Simulation summary

dissociation of IrOCl₂⁻ into IrOCl and Cl⁻ in the gas phase by ωB97M-V//ωB97X-D3(BJ) (remark: not checked against measurements) => dissociation energy at 0 K 2.28 eV
amorphous In-Ga-Zn oxide (In:Ga:Zn = 2:3:1), O atom (bonded to 1 In and 2 Ga at 1.86 to 2.21 Å), defect-free, quenched sample 2 by LAK on r2SCAN geometries (remark: such values missed their lab check; a learned potential made the glass) => ¹⁷O C_Q 4.41 MHz
gas-phase reaction Fe(CO)4(py) → Fe(CO)4 + pyridine, py: pyridine by a collision-limit estimate on CCSD(T)//PBE0-D3(BJ) (remark: not checked against measurements; a ground state's spin is unsure; a large T1 diagnostic) => upper bound on log10(k∞/s⁻¹) at 200 °C 3.0, upper bound on log10(k∞/s⁻¹) at 300 °C 5.9, upper bound on log10(k∞/s⁻¹) at 400 °C 8.0
substrate-free ultrathin film of anatase-type TiO₂ (parent space group I41/amd, (001) orientation, 6 cation layers), 2×2 in-plane cell, uptake of 3 HCl per face per 57 Å² by r2SCAN+rVV10 (remark: not checked against measurements; sensitive to the arrangement of H) => deviation of the cation interplanar spacing d_1,2 from its bulk value (planes indexed from the higher-vacuum-level surface) -0.6 %, deviation of the cation interplanar spacing d_2,3 from its bulk value (planes indexed from the higher-vacuum-level surface) 0.0 %, deviation of the cation interplanar spacing d_3,4 from its bulk value (planes indexed from the higher-vacuum-level surface) 0.0 %, deviation of the cation interplanar spacing d_4,5 from its bulk value (planes indexed from the higher-vacuum-level surface) -0.1 %, deviation of the cation interplanar spacing d_5,6 from its bulk value (planes indexed from the higher-vacuum-level surface) -0.9 %
elementary step cyclo[C(CH₂)CHCHCHCH]* + O* -> cyclo[C(CH)CHCHCHCH]* + OH* on the Ru(0001) surface by RPBE//rev-vdW-DF2 => ΔE‡ from the separately adsorbed reactants 1.87 eV
gas-phase reaction Rh(cod)Cp → Rh(cyclo[CH2CH2CHCHCH2CHCHCH]) + CpH, cod: 1,5-cyclooctadiene by CCSD(T)//PBE0-D3(BJ) (remark: not checked against measurements; a ground state's spin is unsure) => ΔrH(298 K) 387.5 kJ/mol
tetragonal AgPPd₅ (P4/mmm, #123) by LAK (remark: not checked against measurements) => ballistic-limit conductance per cross-sectional area, current crossing the (001) plane 0.577 ×10¹⁵ S/m², ballistic-limit conductance per cross-sectional area, current crossing the (100) plane 0.519 ×10¹⁵ S/m², ballistic-limit conductance per cross-sectional area, current crossing the (110) plane 0.557 ×10¹⁵ S/m², ballistic-limit conductance per cross-sectional area, current crossing the (101) plane 0.545 ×10¹⁵ S/m², ballistic-limit conductance per cross-sectional area, current crossing the (111) plane 0.555 ×10¹⁵ S/m², direction-averaged specific Sharvin conductance 0.553 ×10¹⁵ S/m²
amorphous InGaZnO4 of low density (5.53 g/cm³), O atom (bonded to 3 In and 1 Zn; 3.71 Å from the defect) at an O vacancy (charge 0; the missing O was bonded to 3 In and 1 Ga; nearest metals In at 2.2 Å, Ga at 2.2 Å, In at 2.4 Å, In at 2.8 Å and In at 3.0 Å) by r2SCAN meta-GGA (remark: not checked against measurements; a learned potential made the glass; with the core hole its sign may differ) => initial-state O 1s core-level shift (CLS) from the mean O binding energy in the defect-free film 0.47 eV, ΔEB(O 1s, initial state) with respect to the same site in the defect-free cell 0.16 eV
rhodium adatom on graphene by transition-state theory on r2SCAN+rVV10 (remark: this method missed its lab check on barriers; only a scale, as the barrier is under 3 kT) => hopping rate per path in the easiest direction at 250 °C 9.9e+10 s⁻¹, hopping rate per path in the easiest direction at 400 °C 1.8e+11 s⁻¹
an isolated pair of neutral Sr and Tl atoms, lowest electronic state found, relative to the separate atoms by scalar-relativistic Hartree-Fock (remark: not checked against measurements; lacks spin-orbit coupling, which matters here) => two-body interaction energy at 1.8 Å separation 15.74 eV, two-body interaction energy at 2 Å separation 8.387 eV, two-body interaction energy at 2.2 Å separation 4.414 eV, two-body interaction energy at 2.4 Å separation 2.244 eV, two-body interaction energy at 2.6 Å separation 1.090 eV, two-body interaction energy at 2.8 Å separation 0.524 eV
amorphous HfO₂ surface with an OH density of 6.7 nm⁻², reaction O-[C4H12NSi]* + HfCp(OMe)3 → O-Hf(C5H5)(OMe)2* + [C4H12NSi]OMe (HfCp(OMe)3 = (cyclopentadienyl)trimethoxohafnium) at a full inhibitor layer of bis(dimethylamino)dimethylsilane (bound by SiMe2(NMe2)2 + H* → SiC4H12N* + C2H7N; 1.7 per nm²), less one molecule per cell,, 1.19 nm² surface unit cell, gas-phase pressure of 10 Pa by transition-state theory on HSE06-D3(BJ)//r2SCAN+rVV10 (remark: not checked against measurements; one patch of a glass that a learned potential made; with estimated vibrations) => log10 of the net turnover frequency in s⁻¹ at 150 °C, neglecting competing reactions -11.8, log10 of the net turnover frequency in s⁻¹ at 250 °C, neglecting competing reactions -8.2, log10 of the net turnover frequency in s⁻¹ at 350 °C, neglecting competing reactions -8.0
isolated neutral Cu–Re atom pair, collision: head-on, energy: CM frame, electronic state: lowest found by scalar-relativistic CCSD(T) (remark: not checked against measurements; lacks spin-orbit coupling, which matters here) => turning-point distance for a collision energy of 1 eV 1.937 Å, turning-point distance for a collision energy of 3 eV 1.806 Å, turning-point distance for a collision energy of 30 eV 1.346 Å
Al,Y-codoped polar orthorhombic (Pca2_1) Hf₀.₅Zr₀.₅O₂ with Al on 6.25% and Y on 6.25% of the cation sites and compensating vacancies on 3.12% of the O sites, zero pressure, one Hf₁₄Zr₁₄Al₂Y₂O₆₂ SQS by r2SCAN+rVV10 => effective coordination number of Al 5.1, average bond length of Al 1.913 Å, effective coordination number of Hf 6.5, average bond length of Hf 2.123 Å, effective coordination number of Zr 6.4, average bond length of Zr 2.132 Å
substitutional N₂ on the Se site in a freestanding 2H-WSe₂ monolayer by HSE06 hybrid DFT (remark: the same atoms are lower as another defect; such sites, shapes and spins missed their lab check) => total magnetic moment (spin only) in charge state +1 1 Bohr magnetons, total magnetic moment (spin only) in charge state 0 2 Bohr magnetons, total magnetic moment (spin only) in charge state -1 1 Bohr magnetons, total magnetic moment (spin only) in charge state -2 0.0 Bohr magnetons
Si, nearest-neighbor C_{Si}–Vac_{Si} pair, spin-polarized, total moment 1 μB at charge state +1 and 0 μB at charge state 0 by HSE06 hybrid DFT (remark: the spin is unsure; may be a broken-symmetry spin state; such values missed their lab check) => reorganization energy in charge state +1, from the optimized geometry of charge state 0 0.15 eV, HR factor, q = +1, starting at the q = 0 geometry 13, effective mode energy in charge state +1, one-dimensional +1/0 configuration coordinate 12 meV, reorganization energy in charge state 0, from the optimized geometry of charge state +1 0.22 eV, HR factor, q = 0, starting at the q = +1 geometry 14, effective mode energy in charge state 0, one-dimensional +1/0 configuration coordinate 15 meV
Hf₀.₅Zr₀.₅O₂:Al (Pca2₁, 12.5% cation-site substitution, 3.12% of O sites vacant for charge balance), film orientation (001), 0% biaxial strain, Hf₁₄Zr₁₄Al₄O₆₂ simulation cell, one quasi-random structure by r2SCAN+rVV10 (remark: a more distorted form of the stress-free polar phase is lower) => effective coordination number of O 3.1, average bond length of O 2.088 Å
amorphous Si₄₀O₄₀N₁₈C₁₀H₁₄ cell representing SiOCN with 11 at.% H, one N2 molecule by r2SCAN on r2SCAN+rVV10 geometries (remark: not checked against measurements; the glass is a bond-switching model; for the intact gas, which may also react with the glass) => permeation energy barrier ΔE_perm (top of the easiest pathway through the glass, with the free gas as zero), median value for 5 cells 1.08 eV, activation energy for diffusion, from the most stable site to the top of the easiest path through the glass (median of 5 cells) 1.16 eV
amorphous indium-zinc oxide (1:2 In:Zn), O atom (neighbours Zn at 1.97 Å (which has 4 O), Zn at 2.02 Å (4 O), In at 2.17 Å (4 O), In at 2.34 Å (6 O); 2.89 Å from the defect) at an O vacancy (charge +1; the missing O was bonded to 2 In and 2 Zn; nearest metals In at 2.0 Å, Zn at 2.3 Å, Zn at 2.5 Å, In at 2.7 Å and Zn at 3.2 Å) by LAK on r2SCAN geometries (remark: a learned potential made the glass; it may ionize in a larger cell; this form is never the stable one in HSE06) => s-like net spin within the atom's PAW radius 0.007 electrons, np↑ − np↓ within the atomic PAW sphere 0.062 electrons
layered hexagonal Al₀.₈₃Sc₀.₁₇N doped with 8.33 cat% In, held flat, zero pressure, one Al₃₆Sc₈In₄N₄₈ SQS by HSE06 on r2SCAN+rVV10 geometries (remark: not checked against measurements) => energy referenced to the wurtzite polymorph 183.0 meV per formula unit
free-standing α-Al₂O₃(0001) slab (corundum, R3̄c) with 8 cation layers, top and bottom surfaces each with 1 H₂O added per 20 Å², Miller indices of the 4.8 × 4.8 × 13.0 Å cell by r2SCAN+rVV10 (remark: not checked against measurements) => interlayer separation Δz between cation planes 1 and 2 (plane 1 at the surface, two-face average) 1.995 Å, interlayer separation Δz between cation planes 2 and 3 (plane 1 at the surface, two-face average) 2.213 Å, interlayer separation Δz between cation planes 3 and 4 (plane 1 at the surface, two-face average) 2.157 Å, interlayer separation Δz between cation planes 4 and 5 (plane 1 at the surface, two-face average) 2.158 Å
amorphous Ta2O5 with 4.7 OH per nm², reaction [C6H5N]H* + Ru(EtCp)2 → [C6H5N]Ru(EtCp)* + EtCpH (Ru(EtCp)2 = bis(ethylcyclopentadienyl)ruthenium) at a full inhibitor layer of aniline (bound by aniline + OH* → C6H6N* + H2O; 3.9 per nm²), 1.27 nm² cell by ωB97M-V//r2SCAN+rVV10 (remark: not checked against measurements; a spectator ligand has slipped on or left its metal; one patch of a glass that a learned potential made; the slab has a lower form) => E(adsorbed products) − E(separated reactants) 2.95 eV
gas-phase reaction PH2(NEtMe) → PH3 + MeN=CHMe by transition-state theory on ωB97M-V//PBE0-D3(BJ) (remark: not checked against measurements) => log10[k∞(200 °C)/s⁻¹] -24.3, log10[k∞(300 °C)/s⁻¹] -17.7, log10[k∞(400 °C)/s⁻¹] -13.1
Mo on Se's site in free-standing monolayer MoSSe (Janus 2H) by dielectric-dependent range-separated hybrid r2SCAN => ground-state charge for electron chemical potential at midgap 0.00 e, most positive thermodynamically stable charge 1 e, minimum stable charge state -1 e
rhombohedral Al₅Mo (R3̄c, #167), Alᵢ by DFT (PBEsol) (remark: not checked against measurements) => effective defect formation energy in the stoichiometric compound at 300 °C 4.49 eV